Computed values

crystal	space group	theory	result	measured
Na19Sm13Bi8O40	P1	r2SCAN+rVV10	mean linear thermal expansion coefficient at 300 K within the full quasi-harmonic approximation (r2SCAN) 5.8 ×10⁻⁶ K⁻¹; percentage of the positive CTE contribution offset by negative-Grüneisen modes at 300 K (r2SCAN) 19 %	-
tetragonal HfTiWAu intermetallic	P4/nmm	r²SCAN	mean linear thermal expansion coefficient at 300 K within the full quasi-harmonic approximation (r2SCAN) 9.0 ×10⁻⁶ K⁻¹; percentage of the positive CTE contribution offset by negative-Grüneisen modes at 300 K (r2SCAN) 0.00 %; lowest linear thermal expansion coefficient in any direction at 300 K (r2SCAN) 5.0 ×10⁻⁶ K⁻¹; maximum coefficient of linear thermal expansion in any direction at 300 K (r2SCAN) 15.7 ×10⁻⁶ K⁻¹	-
TaNb3Be4B4	P-6m2	r²SCAN	mean linear thermal expansion coefficient at 300 K within the full quasi-harmonic approximation (r2SCAN) 5.4 ×10⁻⁶ K⁻¹; percentage of the positive CTE contribution offset by negative-Grüneisen modes at 300 K (r2SCAN) 0.00 %; lowest linear thermal expansion coefficient in any direction at 300 K (r2SCAN) 4.9 ×10⁻⁶ K⁻¹; maximum coefficient of linear thermal expansion in any direction at 300 K (r2SCAN) 6.2 ×10⁻⁶ K⁻¹	-
tetragonal AgCuAl2S4 (silver copper aluminum sulfide)	I-4	r²SCAN	mean linear thermal expansion coefficient at 300 K within the full quasi-harmonic approximation (r2SCAN) 8.3 ×10⁻⁶ K⁻¹; percentage of the positive CTE contribution offset by negative-Grüneisen modes at 300 K (r2SCAN) 5 %; lowest linear thermal expansion coefficient in any direction at 300 K (r2SCAN) 0.3 ×10⁻⁶ K⁻¹; maximum coefficient of linear thermal expansion in any direction at 300 K (r2SCAN) 11.9 ×10⁻⁶ K⁻¹	-
rhombohedral Rb8Sr6Lu6SnTe7O42	R-3	r²SCAN	mean linear thermal expansion coefficient at 300 K within the full quasi-harmonic approximation (r2SCAN) 8.5 ×10⁻⁶ K⁻¹; percentage of the positive CTE contribution offset by negative-Grüneisen modes at 300 K (r2SCAN) 0.00 %	-
tetragonal Sc7HfO4N4	P4/mmm	r²SCAN	mean linear thermal expansion coefficient at 300 K within the full quasi-harmonic approximation (r2SCAN) 8.2 ×10⁻⁶ K⁻¹; percentage of the positive CTE contribution offset by negative-Grüneisen modes at 300 K (r2SCAN) 0.00 %	-
rhombohedral La3Th3PaO13 (lanthanum thorium protactinium oxide)	R3	r²SCAN	mean linear thermal expansion coefficient at 300 K within the full quasi-harmonic approximation (r2SCAN) 9.0 ×10⁻⁶ K⁻¹; percentage of the positive CTE contribution offset by negative-Grüneisen modes at 300 K (r2SCAN) 0.00 %	-
orthorhombic Zr3OsB4 (zirconium osmium boride)	Pmmm	r²SCAN	mean linear thermal expansion coefficient at 300 K within the full quasi-harmonic approximation (r2SCAN) 5.8 ×10⁻⁶ K⁻¹; percentage of the positive CTE contribution offset by negative-Grüneisen modes at 300 K (r2SCAN) 0.00 %	-
4H-AlN	-	r²SCAN	mean linear thermal expansion coefficient at 300 K within the full quasi-harmonic approximation (r2SCAN) 3.1 ×10⁻⁶ K⁻¹; percentage of the positive CTE contribution offset by negative-Grüneisen modes at 300 K (r2SCAN) 0.00 %	AlN (hexagonal, P63mc): linear thermal expansion coefficient = 4.2 10⁻⁶/K
LaThCo4B4	P4/mmm	r²SCAN	mean linear thermal expansion coefficient at 300 K within the full quasi-harmonic approximation (r2SCAN) 7.2 ×10⁻⁶ K⁻¹; percentage of the positive CTE contribution offset by negative-Grüneisen modes at 300 K (r2SCAN) 0.00 %	-